Simulation summary

We ran BEEF-vdW on a neutral Zn-on-Rh antisite (ZnRh) (4-fold site) in tetragonal La₂Rh₃ZnGe₄ [#115] (30-atom supercell, referenced to the pure elements) (remark: doubtful: it includes the strain energy of another functional's geometry) and found that its formation energy is 0.42 eV.

We ran r²SCAN+D3(BJ) on a rhombohedral YSc₂Pd₄In(101̄0) slab [#166] (film thickness 6.7 Å) and found that its surface energy is 1.67 J/m2.

When substitutional Al on the Ge site (AlGe) in tetragonal Hf₂Ge [#140] (on 1 of 8 sublattice sites) is calculated with hybrid DFT (HSE06), the substitution energy is 1.07 eV.

We ran DFT (r2SCAN) on an orthorhombic TiSnS₃Se(110) slab [#44] (film thickness 10.1 Å) and found that its surface energy is 0.39 J/m2.